Computed values

According to r2SCAN meta-GGA, orthorhombic Y<sub>4</sub>Ni<sub>3</sub>Al(011) (Pmm2) (Y termination above Ni) has a work function of 3.45 eV.

According to r²SCAN+U, triclinic perovskite bismuth nickelate has a nearest neighbours (Ni–O) of 2.02 Å and a nearest neighbours (Bi–O) of 2.08 Å.